DFT results

Ag2BaSnSe4(001) on a CaWO4(001) substrate by r2SCAN+rVV10 with HSE06 band edges => valence band discontinuity ΔE_v (positive if higher in the film) 3.86 eV, conduction band discontinuity ΔE_c (positive if higher in the film) -0.850 eV
Ir(111) deposited on monoclinic MoO2(100), lattice match 3 by r2SCAN+rVV10 => work per unit area to separate the interface into two free surfaces 2.50 J/m2, minimum distance across the interface d_min 2.02 angstrom, work function difference (film minus the substrate) 1.23 eV